First-principles data

When rhombohedral BaTiO3 (pressurized to 4 GPa) is calculated with PW91, the relative enthalpy ΔH vs. the Pm-3m polymorph is -6.22 meV/atom. We ran MACE-MPA-0 (machine-learned potential) on Fe3Pd (#65) (pressurized to 3 GPa) and found that its relative enthalpy ΔH vs. the Pm-3m polymorph is 1.48 meV/atom. When bcc Sn (Im-3m) (at 0.5 GPa) is calculated with LDA (remark: doubtful), the relative enthalpy ΔH vs. the Pm-3m polymorph is -13.48 meV/atom. We ran WC on PbHfO3 (P4mm) (at 4 GPa) (remark: doubtful: it includes the strain energy of another functional's geometry) and found that its relative enthalpy ΔH vs. the Pm-3m polymorph is -20.42 meV/atom. When Te (Pbam) (at 4 GPa) is calculated with PET-OMAD-S (machine-learned potential), the relative enthalpy ΔH vs. the Pm-3m polymorph is -0.93 meV/atom. We ran PET-OMat-S (machine-learned potential) on cubic BaZrO3 (P = 8 GPa, relaxed from Amm2) and found that its relative enthalpy ΔH vs. the Pm-3m polymorph is -0.67 meV/atom. When cubic perovskite PbSnO3 (#221) (p = 4 GPa, initial space group Pmmm) is calculated with PBE, the relative enthalpy ΔH vs. the Pm-3m polymorph is 0.00 meV/atom. We ran PET-OMAD-S (machine-learned potential) on In (Pmmn) (at 1 GPa) and found that its relative enthalpy ΔH vs. the Pm-3m polymorph is -130.7 meV/atom. When Si (R-3m) (at 10 GPa) is calculated with PET-MAD-S 1.6 (machine-learned potential), the relative enthalpy ΔH vs. the Pm-3m polymorph is -2.35 meV/atom. When tetragonal SrSnO3 (#140) (pressurized to 2.5 GPa) is calculated with r²SCAN, the relative enthalpy ΔH vs. the Pm-3m polymorph is -30.12 meV/atom.